DFT results

1. rhodium metal (Rh) [Fm$\bar{3}$m, cubic], Sn randomly substituted for Rh, defect-to-lattice-site ratio 12.0:100: GGA-PBEsol typical Sn–Sn nearest-neighbor distance 3.00 Å, typical separation of Sn from its nearest Rh neighbour 2.66 Å, typical Rh–Rh nearest-neighbor distance 2.64 Å